Simulation summary

At the r2SCAN+rVV10 level, SiH2(NEt2)2 adsorbed on bare Ta(110) (coverage 0.81 per nm², intact) (remark: at best metastable, as a reacted form is lower in r2SCAN+rVV10) shows a shortest bond from adsorbate Si to surface Ta of 2.57 Å, a shortest bond from adsorbate N to surface Ta of 2.46 Å, a shortest bond from adsorbate H to surface Ta of 1.90 Å, a largest change in Si-H bond length on adsorption of 0.153 Å, a largest change in Si-N bond length on adsorption of 0.131 Å and a largest change in C-N bond length on adsorption of 0.039 Å.